Relaxed structures from a DFT study of an ordered monolayer of the sulfonic acid C10H5F17O3S (R-SO3H → RSO3* + H*, R = 1H,1H,2H,2H-perfluorodecyl, H* on a surface anion) on bare hexagonal La2O3(0001)

They can include metastable forms, forms that only their symmetry keeps from distorting, and reference structures, such as a clean host or a free molecule. Many lattices were held, and may come from another functional. Learned potentials proposed many of the starting structures, and made any amorphous part.

A slab (20 C, 34 F, 10 H, 16 La, 30 O and 2 S atoms), relaxed in rev-vdW-DF2 with the first 20 atoms held:
112
Lattice="-7.8573 0 0 0 -6.8046 0 0 0 48" pbc="T T F"
O -5.894 -5.671 1
O -1.966 -5.671 1
O -3.93 -2.268 1
O -0.001 -2.268 1
La -3.93 -4.537 1.603
La -0.001 -4.537 1.603
La -5.894 -1.135 1.603
La -1.965 -1.135 1.603
O -5.895 -3.402 3.106
O -1.966 -3.402 3.106
O -3.931 0 3.106
O -0.002 0 3.106
La -5.898 -5.674 4.585
La -1.969 -5.674 4.585
La -3.933 -2.271 4.585
La -0.005 -2.271 4.585
O -3.933 -4.539 5.241
O -0.004 -4.539 5.241
O -5.897 -1.137 5.241
O -1.969 -1.137 5.241
O -5.858 -5.625 7.001
O -0.071 -2.217 7.019
O -1.972 -5.725 7.157
O -3.894 -2.34 7.164
La -3.935 -4.612 7.747
La -7.813 -4.492 7.724
La -5.931 -1.107 7.692
La -1.979 -1.167 7.752
O -6.145 -3.112 9.341
O -4.469 -0.253 9.288
O -7.547 -6.5 9.434
O -1.4 -3.596 9.389
O -3.85 -4.537 10.219
O -2.016 -1.025 10.319
La -3.972 -2.241 10.61
La -0.007 -2.158 10.732
La -5.778 -5.657 10.796
La -1.782 -5.563 10.788
O -7.75 -4.33 11.83
O -5.725 -1.129 11.77
O -2.746 -3.398 12.749
H -5.858 -1.005 12.745
O -0.545 -0.345 12.656
H -7.782 -4.438 12.809
O -3.401 -5.763 12.908
O -5.11 -4.011 12.937
S -3.727 -4.371 13.311
S -0.066 -6.793 14.033
O -6.477 -0.221 14.177
O -0.49 -5.452 14.43
H -0.697 -2.163 14.625
C -3.551 -4.258 15.081
C -0.868 -1.181 15.096
H -1.945 -0.955 15.069
H -2.473 -4.41 15.247
H -3.82 -3.221 15.338
H -4.2 -6.3 15.488
H -5.468 -5.086 15.762
C -4.389 -5.28 15.858
H -7.035 -1.147 16.453
C -0.277 -1.118 16.501
F -0.322 -3.485 16.702
H -0.578 -0.194 17.019
C -3.986 -5.197 17.323
F -2.124 -2.346 17.327
C -0.744 -2.312 17.303
F -2.609 -5.34 17.418
F -4.336 -0.703 17.731
F -4.313 -3.957 17.826
F -5.983 -6.104 18.231
C -4.623 -6.275 18.26
F -6.705 -2.38 18.695
C -0.214 -2.3 18.767
F -0.37 -4.64 19.159
F -0.558 -1.092 19.31
F -2.098 -3.363 19.747
C -0.737 -3.441 19.703
F -2.774 -6.353 19.763
C -4.133 -6.224 19.758
F -4.387 -1.748 20.217
F -4.472 -5.002 20.259
C -4.711 -0.523 20.719
F -6.069 -0.389 20.752
F -6.691 -3.5 21.13
C -0.193 -3.377 21.174
F -0.44 -5.711 21.608
F -0.52 -2.162 21.7
C -0.764 -4.491 22.125
F -2.122 -4.365 22.165
F -2.809 -0.557 22.171
C -4.169 -0.43 22.198
F -4.498 -6.009 22.698
F -4.37 -2.756 22.708
C -4.726 -1.526 23.179
F -6.088 -1.434 23.211
F -6.724 -4.543 23.573
C -0.227 -4.42 23.6
F -0.424 -6.754 24.075
F -0.556 -3.208 24.133
C -0.793 -5.529 24.548
F -2.156 -5.447 24.573
F -2.85 -1.539 24.667
C -4.207 -1.404 24.655
F -4.543 -0.181 25.155
F -4.457 -3.722 25.258
C -4.775 -2.471 25.65
F -6.118 -2.368 25.767
C -0.311 -5.444 26.034
F -6.823 -5.512 26.117
F -0.732 -4.303 26.621
F -0.839 -6.495 26.705
F -4.223 -2.246 26.864

A slab (20 C, 34 F, 10 H, 16 La, 30 O and 2 S atoms), relaxed in rev-vdW-DF2 with the first 20 atoms held:
112
Lattice="-7.8573 0 0 0 -6.8046 0 0 0 48" pbc="T T F"
O -5.894 -5.671 1
O -1.966 -5.671 1
O -3.93 -2.268 1
O -0.001 -2.268 1
La -3.93 -4.537 1.603
La -0.001 -4.537 1.603
La -5.894 -1.135 1.603
La -1.965 -1.135 1.603
O -5.895 -3.402 3.106
O -1.966 -3.402 3.106
O -3.931 0 3.106
O -0.002 0 3.106
La -5.898 -5.674 4.585
La -1.969 -5.674 4.585
La -3.933 -2.271 4.585
La -0.005 -2.271 4.585
O -3.933 -4.539 5.241
O -0.004 -4.539 5.241
O -5.897 -1.137 5.241
O -1.969 -1.137 5.241
O -1.931 -5.628 7.045
O -3.993 -2.217 6.988
O -5.907 -5.736 7.139
O -7.821 -2.32 7.109
La -7.84 -4.577 7.719
La -3.919 -4.486 7.715
La -1.999 -1.131 7.68
La -5.897 -1.183 7.764
O -5.406 -3.46 9.286
O -2.236 -3.162 9.324
O -0.442 -0.299 9.271
O -3.726 -6.595 9.374
O -7.759 -4.493 10.173
La -1.885 -5.614 10.622
La -0.077 -2.216 10.688
O -5.971 -1.039 10.726
La -5.809 -5.587 10.841
La -3.968 -2.188 10.772
O -3.846 -4.44 11.691
O -1.946 -1.012 11.707
O -0.001 -5.9 12.682
H -3.845 -4.504 12.669
O -1.279 -3.807 12.653
H -1.99 -0.887 12.687
O -6.713 -3.741 12.912
S -0.087 -4.511 13.193
O -4.904 -6.331 13.365
O -4.296 -1.903 13.411
S -4.136 -0.584 14.055
O -2.721 -0.219 14.267
C -0.371 -4.646 14.942
H -1.305 -5.231 15.005
H -1.039 -2.559 14.958
H -7.408 -5.247 15.359
H -5.941 -0.829 15.539
C -0.476 -3.265 15.591
C -4.856 -0.721 15.693
H -7.328 -2.852 15.762
H -4.753 -5.363 15.985
H -4.454 -1.642 16.142
C -4.505 -6.291 16.528
H -3.428 -6.277 16.747
F -2.59 -3.374 16.683
C -1.222 -3.365 16.915
F -1.239 -1.026 17.222
F -6.632 -6.197 17.586
F -0.926 -4.543 17.559
C -5.272 -6.296 17.837
C -0.88 -2.183 17.872
F -7.378 -2.189 18.036
F -5.17 -3.952 18.13
F -5.071 -0.678 18.502
C -4.875 -5.122 18.787
F -3.521 -5.188 18.971
F -2.899 -2.114 19.102
C -1.549 -2.206 19.287
F -1.341 -6.662 19.627
F -1.259 -3.393 19.888
F -6.916 -4.983 19.999
C -5.57 -5.1 20.195
C -1.084 -1.047 20.243
F -7.597 -1.168 20.44
F -5.356 -2.748 20.534
F -5.312 -6.284 20.819
C -5.1 -3.939 21.146
F -3.754 -4.064 21.337
F -3.128 -0.919 21.46
C -1.783 -1.049 21.65
F -1.567 -5.505 22.012
F -1.53 -2.243 22.256
F -7.138 -3.784 22.379
C -1.309 -6.703 22.61
C -5.793 -3.934 22.559
F -7.821 -0.015 22.808
F -5.588 -1.589 22.946
F -5.557 -5.132 23.166
C -5.299 -2.792 23.52
F -3.947 -2.898 23.676
F -3.347 -6.568 23.849
C -2 -6.71 24.015
F -1.754 -4.355 24.458
F -1.746 -1.091 24.637
F -7.292 -2.709 24.838
C -1.538 -5.576 24.989
C -5.938 -2.823 24.951
F -0.228 -5.702 25.291
F -5.717 -0.466 25.407
F -5.634 -4.008 25.556
C -5.46 -1.688 25.917
F -2.257 -5.685 26.131
F -4.139 -1.792 26.173
F -6.136 -1.82 27.082

A slab (20 C, 34 F, 10 H, 16 La, 30 O and 2 S atoms), relaxed in rev-vdW-DF2 with the first 20 atoms held:
112
Lattice="-7.8573 0 0 0 -6.8046 0 0 0 48" pbc="T T F"
O -5.894 -5.671 1
O -1.966 -5.671 1
O -3.93 -2.268 1
O -0.001 -2.268 1
La -3.93 -4.537 1.603
La -0.001 -4.537 1.603
La -5.894 -1.135 1.603
La -1.965 -1.135 1.603
O -5.895 -3.402 3.106
O -1.966 -3.402 3.106
O -3.931 0 3.106
O -0.002 0 3.106
La -5.898 -5.674 4.585
La -1.969 -5.674 4.585
La -3.933 -2.271 4.585
La -0.005 -2.271 4.585
O -3.933 -4.539 5.241
O -0.004 -4.539 5.241
O -5.897 -1.137 5.241
O -1.969 -1.137 5.241
O -5.922 -5.629 7.032
O -3.877 -2.213 6.986
O -1.972 -5.728 7.138
O -0.047 -2.327 7.118
La -0.017 -4.597 7.711
La -3.954 -4.472 7.724
La -5.871 -1.124 7.688
La -1.969 -1.173 7.751
O -7.498 -0.272 9.216
O -2.452 -3.433 9.319
O -5.603 -3.162 9.318
O -4.17 -6.58 9.386
O -0.079 -4.489 10.147
La -0.001 -2.209 10.627
La -5.98 -5.607 10.659
La -2.045 -5.562 10.827
La -3.924 -2.192 10.808
O -1.945 -1.013 10.792
O -6.006 -1.042 11.641
O -4.015 -4.459 11.732
O -0.016 -5.824 12.632
H -5.932 -0.888 12.609
H -4.121 -4.552 12.702
O -6.618 -3.719 12.715
O -1.195 -3.668 12.729
S -7.845 -4.431 13.137
O -3.804 -1.621 13.447
O -2.634 -6.267 13.64
O -5.077 -6.352 13.823
S -3.8 -0.267 14.04
C -7.843 -4.549 14.903
H -0.243 -2.372 14.968
H -0.972 -4.981 15.137
H -7.053 -5.272 15.156
C -7.618 -3.177 15.547
H -6.542 -2.956 15.616
C -3.708 -0.524 15.815
H -3.876 -5.148 15.984
H -2.887 -1.228 16.004
H -4.655 -1.023 16.072
C -3.525 -6.008 16.577
H -2.464 -5.844 16.812
F -1.766 -3.191 16.797
C -0.383 -3.187 16.928
F -0.362 -0.833 17.135
F -5.67 -5.94 17.602
F -0.044 -4.34 17.595
C -7.839 -1.97 17.813
C -4.314 -6.017 17.876
F -6.476 -1.975 17.917
F -4.239 -3.67 18.163
F -4.112 -0.392 18.554
C -3.94 -4.834 18.826
F -2.586 -4.893 19.023
F -1.963 -1.842 19.093
C -0.611 -1.946 19.249
F -0.37 -6.402 19.539
F -0.321 -3.124 19.867
F -5.979 -4.674 20.034
C -4.635 -4.806 20.232
C -0.121 -0.778 20.175
F -6.634 -0.912 20.36
F -4.401 -2.455 20.575
F -4.391 -5.992 20.858
C -4.151 -3.649 21.183
F -2.805 -3.783 21.368
F -2.16 -0.606 21.397
C -0.817 -0.756 21.587
F -0.569 -5.217 21.93
F -0.581 -1.949 22.202
F -6.179 -3.475 22.431
C -0.329 -6.413 22.54
C -4.835 -3.64 22.601
F -6.844 -6.548 22.745
F -4.617 -1.298 23.003
F -4.607 -4.841 23.203
C -4.323 -2.506 23.563
F -2.969 -2.615 23.698
F -2.372 -6.263 23.774
C -1.025 -6.403 23.944
F -0.735 -4.045 24.346
F -0.773 -0.778 24.58
C -0.564 -5.259 24.907
F -6.296 -2.418 24.911
C -4.941 -2.545 25.003
F -7.124 -5.411 25.249
F -4.707 -0.193 25.487
F -4.64 -3.738 25.595
F -1.318 -5.325 26.029
C -4.439 -1.423 25.973
F -3.111 -1.531 26.196
F -5.086 -1.572 27.152

A slab (20 C, 34 F, 10 H, 16 La, 30 O and 2 S atoms), relaxed in rev-vdW-DF2 with the first 20 atoms held:
112
Lattice="-7.8573 0 0 0 -6.8046 0 0 0 48" pbc="T T F"
O -5.894 -5.671 1
O -1.966 -5.671 1
O -3.93 -2.268 1
O -0.001 -2.268 1
La -3.93 -4.537 1.603
La -0.001 -4.537 1.603
La -5.894 -1.135 1.603
La -1.965 -1.135 1.603
O -5.895 -3.402 3.106
O -1.966 -3.402 3.106
O -3.931 0 3.106
O -0.002 0 3.106
La -5.898 -5.674 4.585
La -1.969 -5.674 4.585
La -3.933 -2.271 4.585
La -0.005 -2.271 4.585
O -3.933 -4.539 5.241
O -0.004 -4.539 5.241
O -5.897 -1.137 5.241
O -1.969 -1.137 5.241
O -1.909 -5.623 7.013
O -3.971 -2.22 6.997
O -5.931 -5.74 7.19
O -7.855 -2.321 7.153
La -0.005 -4.571 7.747
La -3.889 -4.499 7.699
La -5.895 -1.215 7.749
La -2.013 -1.091 7.725
O -5.349 -3.608 9.293
O -3.674 -6.503 9.371
O -2.275 -3.096 9.419
O -0.599 -0.215 9.404
O -5.988 -1.1 10.228
O -7.808 -4.452 10.269
La -5.822 -5.614 10.593
La -1.94 -5.583 10.773
La -4.017 -2.209 10.785
La -0.155 -2.187 10.772
O -4.115 -4.429 11.789
O -1.971 -0.956 11.849
O -1.246 -3.795 12.636
H -3.951 -4.667 12.734
O -4.638 -0.457 12.722
H -2.179 -1.135 12.796
O -6.901 -6.419 12.997
O -6.499 -2.048 12.986
S -5.962 -0.71 13.337
S -1.978 -3.745 13.944
O -2.786 -4.959 14.137
O -2.732 -2.498 14.101
H -7.839 -3.016 14.945
H -0.206 -4.782 15.039
C -5.738 -0.773 15.103
H -5.523 -5.396 15.242
C -0.701 -3.811 15.19
H -5.095 -1.652 15.273
H -6.745 -0.981 15.493
C -5.145 -6.308 15.732
H -4.048 -6.297 15.655
H -2.419 -3.738 16.545
F -1.274 -1.295 16.484
C -1.321 -3.688 16.588
C -5.581 -6.283 17.187
F -6.969 -6.192 17.223
H -0.984 -4.511 17.233
C -0.93 -2.39 17.259
F -5.223 -3.942 17.387
F -7.415 -2.346 17.41
F -5.233 -0.657 17.803
C -5.014 -5.117 18.062
F -3.663 -5.306 18.18
F -2.944 -2.101 18.443
C -1.597 -2.228 18.657
F -1.385 -6.676 18.862
F -1.371 -3.387 19.347
F -6.988 -4.82 19.367
C -5.643 -5.016 19.505
C -1.113 -1.029 19.537
F -7.623 -1.141 19.711
F -5.32 -2.678 19.808
F -5.427 -6.207 20.132
C -5.099 -3.869 20.43
F -3.757 -4.051 20.598
F -3.129 -0.796 20.777
C -1.784 -0.952 20.954
F -1.506 -5.407 21.228
F -1.548 -2.125 21.607
F -7.117 -3.688 21.708
C -1.26 -6.588 21.861
C -5.767 -3.825 21.859
F -7.771 -6.737 22.021
F -5.552 -1.468 22.176
F -5.504 -5.005 22.488
C -5.27 -2.655 22.784
F -3.92 -2.765 22.946
F -3.266 -6.394 23.138
C -1.915 -6.53 23.287
F -1.739 -4.17 23.594
F -1.656 -0.893 23.945
F -7.269 -2.494 24.089
C -1.407 -5.352 24.182
C -5.918 -2.637 24.212
F -0.05 -5.428 24.301
F -5.659 -0.276 24.615
F -5.644 -3.812 24.849
C -5.425 -1.489 25.155
F -4.106 -1.611 25.422
F -3.332 -5.292 25.63
C -1.982 -5.326 25.637
F -1.523 -4.209 26.248
F -1.571 -6.402 26.342
F -6.109 -1.582 26.319

A slab (20 C, 34 F, 10 H, 20 La, 36 O and 2 S atoms), relaxed in rev-vdW-DF2 with the first 25 atoms held:
122
Lattice="-9.8216 3.4023 0 0 -6.8046 0 0 0 48" pbc="T T F"
O -1.966 -5.671 1
O -7.859 -2.269 1
O -3.93 -2.269 1
O -0.001 -2.269 1
O -5.894 1.134 1
La -3.93 -4.537 1.603
La -0.001 -4.537 1.603
La -5.894 -1.135 1.603
La -1.965 -1.135 1.603
La -7.858 2.267 1.603
O -5.895 -3.402 3.106
O -1.966 -3.402 3.106
O -7.859 0 3.106
O -3.931 0 3.106
O -0.002 0 3.106
La -1.969 -5.674 4.585
La -7.862 -2.271 4.585
La -3.933 -2.271 4.585
La -0.005 -2.271 4.585
La -5.898 1.131 4.585
O -3.933 -4.539 5.241
O -0.004 -4.539 5.241
O -5.897 -1.137 5.241
O -1.968 -1.137 5.241
O -7.861 2.265 5.241
O -5.901 1.08 6.948
O -1.897 -5.712 7.11
O -0.091 -2.334 7.119
O -7.83 -2.192 7.11
O -3.957 -2.188 7.096
La -3.976 -4.537 7.695
La -9.799 -1.165 7.735
La -7.833 2.244 7.673
La -5.88 -1.062 7.756
La -2 -1.143 7.768
O -7.814 0.352 9.25
O -3.991 0.393 9.235
O -5.96 -3.803 9.312
O -9.422 3.21 9.251
O -2.487 -3.661 9.37
O -1.964 -1.185 10.367
O -5.86 -1.262 10.451
La -2.022 -5.671 10.624
O -0.018 -4.524 10.552
La -7.884 -2.342 10.639
La -9.746 1.152 10.633
La -5.883 1.053 10.666
La -3.899 -2.337 10.86
O -3.897 -4.621 11.85
O -7.824 2.251 11.804
H -4.039 -4.71 12.812
O -0.84 0.232 12.798
H -7.876 2.244 12.778
O -7.714 -1.308 12.994
O -2.9 -1.094 13.093
O -5.511 -2.381 13.188
O -0.688 -2.18 13.166
O -5.72 0.094 13.246
S -1.471 -0.952 13.424
S -6.336 -1.215 13.539
F -2.551 -4.838 14.347
C -1.388 -0.715 15.207
C -6.544 -1.272 15.323
H -8.472 -0.276 15.356
H -0.398 -0.285 15.421
H -3.49 -0.206 15.368
H -7.069 0.827 15.414
H -6.959 -2.265 15.558
H -1.419 -1.734 15.611
C -2.396 -5.212 15.668
H -5.536 -1.196 15.758
C -7.462 -0.138 15.774
C -2.531 0.093 15.822
F -1.142 -4.777 16.046
F -3.39 -3.064 16
F -4.699 -4.855 16.08
C -3.47 -4.364 16.437
H -2.577 -0.141 16.897
F -9.731 0.821 17.189
C -7.551 -0.069 17.283
F -8.036 2.256 17.293
F -8.015 -1.259 17.812
F -6.301 0.154 17.831
C -8.512 1.055 17.769
C -3.365 -4.33 17.999
F -5.58 -3.433 18.145
F -2.091 -3.991 18.345
F -3.878 -2.037 18.45
F -3.632 1.22 18.483
C -4.338 -3.305 18.692
F -0.615 -0.583 18.81
C -8.749 1.191 19.312
F -8.506 -3.269 19.645
F -9.544 0.159 19.722
C -9.438 2.546 19.71
F -7.558 1.111 19.966
C -4.445 -3.496 20.246
F -6.24 -1.913 20.257
F -5.145 -4.64 20.496
F -1.047 -5.466 20.697
F -3.188 -3.631 20.754
C -5.15 -2.298 20.98
F -4.279 -1.249 21.048
F -1.429 -1.53 21.103
C -0.242 -0.859 21.149
C -0.514 -6.22 21.702
F -9.216 1.897 22
F -9.154 -2.258 22.089
F -6.688 -3.485 22.363
C -5.614 -2.651 22.433
F -2.779 0.588 22.435
F -6.82 -0.571 22.592
C -1.506 -6.186 22.916
F -1.368 -3.796 23.067
F -4.6 -3.294 23.087
C -6.024 -1.408 23.297
F -4.933 -0.731 23.71
F -1.303 -0.477 23.708
C -1.37 -4.919 23.823
F -6.702 -1.839 24.384
F -0.236 -4.962 24.552
F -2.424 -4.875 24.666

A slab (20 C, 34 F, 10 H, 20 La, 36 O and 2 S atoms), relaxed in rev-vdW-DF2 with the first 25 atoms held:
122
Lattice="-9.8216 3.4023 0 0 -6.8046 0 0 0 48" pbc="T T F"
O -1.966 -5.671 1
O -7.859 -2.269 1
O -3.93 -2.269 1
O -0.001 -2.269 1
O -5.894 1.134 1
La -3.93 -4.537 1.603
La -0.001 -4.537 1.603
La -5.894 -1.135 1.603
La -1.965 -1.135 1.603
La -7.858 2.267 1.603
O -5.895 -3.402 3.106
O -1.966 -3.402 3.106
O -7.859 0 3.106
O -3.931 0 3.106
O -0.002 0 3.106
La -1.969 -5.674 4.585
La -7.862 -2.271 4.585
La -3.933 -2.271 4.585
La -0.005 -2.271 4.585
La -5.898 1.131 4.585
O -3.933 -4.539 5.241
O -0.004 -4.539 5.241
O -5.897 -1.137 5.241
O -1.968 -1.137 5.241
O -7.861 2.265 5.241
O -2.002 -5.722 6.985
O -7.825 -2.306 7.014
O -3.894 -2.225 7.049
O -5.957 1.132 7.074
O -9.811 1.193 7.206
La -0.014 -4.576 7.71
La -3.943 -4.537 7.695
La -5.903 -1.157 7.687
La -1.967 -1.101 7.715
La -7.834 2.314 7.778
O -5.612 -3.263 9.175
O -0.004 -6.388 9.284
O -1.99 -3.882 9.273
O -4.161 0.21 9.307
O -8.014 -0.353 9.359
O -1.949 -1.292 10.226
O -7.826 2.202 10.399
La -1.976 -5.775 10.638
La -4.003 -2.273 10.691
La -9.795 1.065 10.698
La -7.879 -2.308 10.78
La -5.901 0.954 10.775
O -5.927 -1.233 11.383
O -3.979 -4.508 11.658
O -0.091 -4.572 11.771
H -4.048 -4.588 12.631
O -3.345 -0.314 12.619
H -0.068 -4.515 12.746
O -0.91 -0.447 12.843
O -8.498 0.988 12.945
O -2.296 -2.47 13.091
O -7.784 -3.452 13.238
S -2.206 -1.014 13.274
O -6.166 1.507 13.401
S -7.565 1.942 13.59
H -4.503 -1.054 14.809
C -2.362 -0.592 15.011
H -2.165 0.49 15.042
H -7.812 -0.359 15.065
C -7.933 1.828 15.329
H -8.914 2.316 15.42
H -1.547 -1.104 15.542
F -0.454 -3.435 15.629
C -3.748 -0.909 15.601
F -3.508 -3.286 15.77
H -7.201 2.459 15.845
C -7.94 0.385 15.868
H -4.078 -0.056 16.214
F -6.071 -2.413 16.485
C -3.71 -2.133 16.499
C -9.264 0.118 16.562
H -7.127 0.246 16.595
F -9.091 -2.241 16.726
F -9.597 1.209 17.339
C -5.007 -2.314 17.351
F -2.66 -2.02 17.391
F -1.797 -4.949 17.492
F -4.972 -4.688 17.549
C -9.279 -1.126 17.502
F -5.168 -1.175 18.092
C -5.031 -3.553 18.319
C -0.761 -4.725 18.361
F -7.393 -3.836 18.45
F -8.214 -0.998 18.356
F -0.511 -0.26 18.711
F -0.996 -3.586 19.066
F -3.929 -3.491 19.117
C -6.296 -3.665 19.252
C -0.718 -5.907 19.394
F -3.074 0.517 19.405
F -6.076 0.79 19.581
F -6.423 -2.509 19.955
F -9.496 -2.287 20.248
C -2.025 -6.068 20.255
C -6.244 1.949 20.281
F -8.601 1.569 20.375
F -1.831 -1.617 20.613
F -2.235 -4.912 20.944
F -5.173 -4.661 21.104
C -7.523 1.794 21.184
C -1.988 -0.445 21.292
F -4.354 -0.773 21.364
F -7.26 -0.555 21.557
F -7.712 -3.85 21.878
F -0.923 -0.263 22.129
C -3.274 -0.573 22.178
C -7.45 0.62 22.222
F -9.815 0.166 22.355
F -3.144 -2.944 22.596
F -3.45 0.576 22.89
C -8.726 0.432 23.111
F -6.404 0.831 23.071
C -3.264 -1.749 23.212
F -4.441 -1.726 23.881
F -8.509 -0.62 23.933
F -8.963 1.527 23.863
F -2.259 -1.608 24.102

A slab (20 C, 34 F, 10 H, 20 La, 36 O and 2 S atoms), relaxed in rev-vdW-DF2 with the first 25 atoms held:
122
Lattice="-9.8216 3.4023 0 0 -6.8046 0 0 0 48" pbc="T T F"
O -1.966 -5.671 1
O -7.859 -2.269 1
O -3.93 -2.269 1
O -0.001 -2.269 1
O -5.894 1.134 1
La -3.93 -4.537 1.603
La -0.001 -4.537 1.603
La -5.894 -1.135 1.603
La -1.965 -1.135 1.603
La -7.858 2.267 1.603
O -5.895 -3.402 3.106
O -1.966 -3.402 3.106
O -7.859 0 3.106
O -3.931 0 3.106
O -0.002 0 3.106
La -1.969 -5.674 4.585
La -7.862 -2.271 4.585
La -3.933 -2.271 4.585
La -0.005 -2.271 4.585
La -5.898 1.131 4.585
O -3.933 -4.539 5.241
O -0.004 -4.539 5.241
O -5.897 -1.137 5.241
O -1.968 -1.137 5.241
O -7.861 2.265 5.241
O -1.99 -5.713 7.002
O -7.84 -2.304 6.995
O -3.875 -2.247 7.057
O -5.97 1.152 7.086
O -9.81 1.161 7.205
La -0.001 -4.588 7.701
La -3.941 -4.538 7.678
La -5.9 -1.149 7.688
La -1.947 -1.102 7.747
La -7.881 2.329 7.784
O -9.789 -3.01 9.156
O -2.18 -3.841 9.315
O -5.576 -3.321 9.288
O -4.254 0.048 9.31
O -7.668 -0.431 9.385
O -1.902 -1.262 10.258
O -7.895 2.17 10.409
La -3.891 -2.316 10.645
La -5.914 1.044 10.639
La -1.897 -5.729 10.707
La -7.976 -2.323 10.815
La 0.001 -2.412 10.922
O -0.045 -4.601 11.47
O -3.961 -4.526 11.659
O -5.89 -1.226 11.732
H -4.077 -4.678 12.618
H -5.812 -1.024 12.685
O -3.226 -0.293 12.735
O -0.781 -0.489 12.809
O -2.194 -2.48 13.076
O -8.401 0.954 13.077
O -7.478 -3.55 13.268
S -2.068 -1.031 13.302
O -6.013 1.28 13.37
S -7.36 1.837 13.641
H -4.248 -1.014 14.992
C -2.083 -0.654 15.056
H -7.621 -0.421 15.141
H -1.816 0.413 15.096
C -7.599 1.769 15.406
H -1.265 -1.233 15.508
H -8.532 2.325 15.579
C -3.441 -0.906 15.734
F -0.2 -3.356 15.834
F -3.21 -3.281 15.884
C -7.659 0.327 15.949
H -6.782 2.346 15.855
H -3.695 -0.043 16.369
F -5.76 -2.434 16.606
C -3.403 -2.134 16.624
H -6.818 0.142 16.632
C -8.956 0.122 16.71
F -8.814 -2.245 16.829
C -4.699 -2.32 17.477
F -2.346 -2.026 17.507
F -9.182 1.21 17.528
F -1.499 -4.985 17.611
C -8.986 -1.14 17.625
F -4.645 -4.692 17.685
F -4.871 -1.178 18.209
C -0.469 -4.739 18.481
C -4.718 -3.554 18.45
F -7.915 -1.041 18.476
F -7.08 -3.836 18.57
F -0.195 -0.264 18.853
F -0.719 -3.592 19.168
F -3.62 -3.479 19.252
C -5.987 -3.671 19.376
C -0.418 -5.908 19.527
F -2.774 0.506 19.533
F -5.779 0.782 19.699
F -6.113 -2.515 20.083
C -1.726 -6.077 20.384
F -9.203 -2.27 20.385
C -5.941 1.94 20.402
F -8.299 1.569 20.496
F -1.528 -1.627 20.733
F -1.94 -4.924 21.076
F -4.87 -4.678 21.225
C -7.221 1.789 21.305
C -1.684 -0.458 21.417
F -4.051 -0.775 21.496
F -6.972 -0.563 21.673
F -7.404 -3.855 21.999
F -0.615 -0.277 22.25
C -2.966 -0.59 22.307
C -7.154 0.612 22.34
F -9.52 0.166 22.475
F -2.866 -2.966 22.692
F -3.133 0.552 23.034
C -8.43 0.432 23.23
F -6.105 0.814 23.189
C -2.958 -1.779 23.326
F -4.124 -1.747 24.013
F -8.663 1.532 23.976
F -8.218 -0.616 24.058
F -1.937 -1.665 24.202

A slab (20 C, 34 F, 10 H, 20 La, 36 O and 2 S atoms), relaxed in rev-vdW-DF2 with the first 25 atoms held:
122
Lattice="-9.8216 3.4023 0 0 -6.8046 0 0 0 48" pbc="T T F"
O -1.966 -5.671 1
O -7.859 -2.269 1
O -3.93 -2.269 1
O -0.001 -2.269 1
O -5.894 1.134 1
La -3.93 -4.537 1.603
La -0.001 -4.537 1.603
La -5.894 -1.135 1.603
La -1.965 -1.135 1.603
La -7.858 2.267 1.603
O -5.895 -3.402 3.106
O -1.966 -3.402 3.106
O -7.859 0 3.106
O -3.931 0 3.106
O -0.002 0 3.106
La -1.969 -5.674 4.585
La -7.862 -2.271 4.585
La -3.933 -2.271 4.585
La -0.005 -2.271 4.585
La -5.898 1.131 4.585
O -3.933 -4.539 5.241
O -0.004 -4.539 5.241
O -5.897 -1.137 5.241
O -1.968 -1.137 5.241
O -7.861 2.265 5.241
O -1.932 -5.701 7.007
O -5.941 1.071 6.999
O -0.066 -2.275 7.069
O -7.817 -2.223 7.054
O -3.921 -2.208 7.178
La -3.944 -4.571 7.698
La -0.011 -4.56 7.686
La -5.883 -1.117 7.729
La -7.883 2.268 7.682
La -1.948 -1.08 7.772
O -5.897 -3.786 9.241
O -9.552 -3.295 9.156
O -3.975 0.4 9.234
O -8.096 0.192 9.314
O -2.116 -3.775 9.362
O -1.967 -1.173 10.33
O -5.888 -1.273 10.431
La -5.933 1.043 10.582
La -3.917 -2.369 10.733
La -7.952 -2.294 10.675
La -2.004 -5.706 10.783
La -0.063 -2.444 10.767
O -0.036 -4.634 11.363
O -4.042 -4.625 11.734
O -7.878 2.237 11.665
O -2.176 -2.7 12.639
H -7.986 2.241 12.638
H -4.134 -4.646 12.707
O -5.739 0.268 13.016
O -7.386 -1.566 13.111
O -2.365 -0.306 13.245
O -4.984 -2.054 13.299
O -0.22 -1.506 13.406
S -1.69 -1.587 13.504
S -6.06 -1.075 13.542
H -1.326 -4.105 14.675
H -3.223 -2.266 15.089
C -2.133 -2.119 15.147
C -6.231 -0.746 15.304
H -6.688 0.255 15.316
C -1.398 -3.413 15.531
H -7.962 -2.058 15.459
F -6.057 -3.802 15.624
H -5.218 -0.65 15.722
H -1.909 -1.296 15.834
H -0.378 -3.188 15.881
F -3.343 -4.644 16.123
C -7.122 -1.71 16.083
F -0.871 -6.089 16.423
C -2.176 -4.106 16.634
C -6.387 -2.916 16.629
H -7.542 -1.165 16.941
F -8.22 2.44 17.022
F -5.204 -2.522 17.227
C -1.406 -5.245 17.369
F -2.536 -3.191 17.603
F -3.105 -0.089 17.6
C -7.227 -3.695 17.695
F -5.738 1.254 17.775
F -0.369 -4.666 18.046
C -2.283 0.702 18.36
F -7.812 -2.783 18.533
F -0.757 -1.099 18.571
C -6.436 2.102 18.593
F -8.136 0.441 18.774
F -3.051 -5.263 19.109
C -1.483 -0.231 19.339
F -5.563 -3.99 19.357
C -7.336 1.237 19.549
F -3.347 -1.714 19.666
F -5.811 -0.563 19.769
F -0.629 -6.275 20.08
F -8.121 2.075 20.283
F -0.942 -2.949 20.429
C -2.385 -1.039 20.351
C -6.535 0.31 20.533
F -8.329 -1.247 20.812
C -1.604 -2.072 21.242
F -2.983 -0.132 21.182
F -5.685 1.074 21.274
F -3.343 -3.7 21.465
C -7.431 -0.514 21.529
F -5.935 -2.372 21.686
F -0.697 -1.389 21.999
C -2.509 -2.915 22.206
F -8.107 0.365 22.328
F -0.955 -4.731 22.498
C -6.636 -1.491 22.459
F -8.359 -3.146 22.763
F -3.252 -2.073 22.981
C -1.736 -3.864 23.18
F -5.767 -0.767 23.222
C -7.507 -2.346 23.439
F -2.646 -4.572 23.889
F -0.969 -3.163 24.041
F -6.672 -3.124 24.166
F -8.21 -1.56 24.282
